Computed values

| crystal | symmetry | system | method | computed E<sub>g</sub> [eV] |
|---|---|---|---|---|
| LaPt2SnP | P4/nmm | (110) surface, 4.5 Å film | PBEsol | 0.00 |
| CaHfO<sub>3</sub> (calcium hafnium oxide) | R-3 | (0001) surface, 10.1 Å film | HSE06 | 4.46 |
| Sr<sub>2</sub>CaMgCl<sub>8</sub> | Immm | - | LDA | 4.37 |
| Ga<sub>3</sub>InSe<sub>2</sub>S<sub>2</sub> | Cm | - | HSE06+D3(BJ) | 1.80 |